EAM (force field) gives FeCoPtNi (space group Pmmm, orthorhombic) a compression modulus of 185 GPa.